At the HSE06 level, a sheet of AlB2N3 shows an E_vac − E_CBM of 1.39 eV.
At the PBEsol level, MgNiO2 (R-3m, rhombohedral) (remark: doubtful) shows a computed band gap of 0.87 eV.
According to PBEsol, PtSeTe (P3m1, trigonal) has a cell parameter a of 3.915 Å and a unit-cell parameter c of 4.934 Å.
According to PBE, the (11-20) surface plane of ordered Ta0.5Nb0.5N (P-6m2, hexagonal) (4.4 Å film) has a D(E) averaged from about 0.2 eV below to about 0.2 eV above E_F of 0.861 states/eV per atom.
At the optB88-vdW level, the (100) surface plane of O'3-NaNiO2 (7.5 Å film) (remark: doubtful: the cells may differ in a second way, such as a distortion that only some of them made, so their differences needn't come from the stated change) shows an electron work function of 5.89 eV.
At the PBE level, a 2D slab of BiSbSeTe2 shows an E_vac − E_CBM of 4.52 eV.
According to PBE+D3(BJ), a neutral S vacancy (site 2 of 3) in Ta2PdS6 (C2/m) (27-atom cell, from the pure elements) has a formation energy E_f of 2.80 eV.
According to PBE, ordered SrHf0.5Zr0.5O3 (I4/m, tetragonal) (remark: doubtful: it includes the strain energy of another functional's geometry) has a formation energy of -3.36 eV/atom.
At the PET-OMat-S (machine-learned potential) level, the (100) surface plane of ordered In0.5Ga0.5As (Pmn21, orthorhombic) (4.1 Å film) shows a γ_surf of 0.36 J m-2.
According to optB88-vdW, LiMn2InTe4 (I-42m, tetragonal) has a largest local magnetic moment (spin contribution) of 4.423 μ_B.
According to r2SCAN, a neutral P vacancy in NiAsP (Pca21) (24-atom cell) has a D(E) averaged from about 0.4 eV below to about 0.4 eV above E_F of 0.243 states/eV per atom.
According to MACE-MPA-0 (machine-learned potential), a neutral S vacancy in NiS (P-3m1) (36-atom cell, Ni-rich) has a formation energy E_f of 0.02 eV.
According to PBE, the (110) surface plane of Pd (Fm-3m, cubic) (4.2 Å film) has a ⟨d_NN⟩ of 2.680 Å, a separation of the film's two opposite outermost atomic planes of 2.644 Å and a shortest interatomic distance of 2.644 Å.
According to MS2, a neutral H interstitial in BN (Fmm2) (under +0.75% of biaxial strain in the (010) plane, 24-atom cell, B-rich) (remark: doubtful: it includes the strain energy of another functional's geometry) has a formation energy E_f of 3.37 eV.
At the PBEsol level, the (001) surface plane of ZnSnO3 (C2/m, monoclinic) (15.1 Å film) shows an E_vac − E_CBM of 6.02 eV.
At the PBE level, the (100) surface plane of epsilon-Ag3Sn (Pmmn, orthorhombic) (4.9 Å film) shows a ⟨d_NN⟩ of 2.984 Å, a separation of the film's two opposite outermost atomic planes of 2.584 Å and a shortest interatomic distance of 2.978 Å.
At the r2SCAN level, neutral interstitial thallium in TlI (I4/mmm, tetragonal) (under +1% of biaxial strain in the (001) plane, 32-atom cell, I-rich) (remark: doubtful: it includes the strain energy of another functional's geometry) shows a formation energy E_f of 3.16 eV.
According to PET-OMAD-S (machine-learned potential), the (11-20) surface plane of AgInSn (P3m1, trigonal) (6.9 Å film) has a γ_surf of 0.51 J m-2.
At the PBEsol level, InGaNSb (R3m) shows an atomic volume of 21.4 Å^3/atom.
According to vdW-DF-cx, the (110) surface plane of TiSiGe (F222, orthorhombic) (6.4 Å film) (remark: doubtful: it includes the strain energy of another functional's geometry) has a γ_surf of 1.86 J m-2.
At the rigid-ion Morse (force field) level, ordered Mg0.625Zn0.375O (I4/mmm, tetragonal) shows an atomic volume of 9.3 Å^3/atom.
According to HSE06, a 2D slab of FeCoO4 (P2/m, monoclinic) (1 layer) has a largest local magnetic moment (spin contribution) of 2.891 μ_B.
According to LDA, the (11-20) surface plane of Au3AgIn (P3m1, trigonal) (4.6 Å film) (remark: doubtful: the k-mesh, or the interpolation on it, may be too coarse) has a D(E) averaged from about 0.2 eV below to about 0.2 eV above E_F of 0.274 states/eV per atom.
At the r2SCAN level, the (110) surface of InGa (Pm-3m) (15.0 Å film) shows a γ_surf of 0.31 J m-2.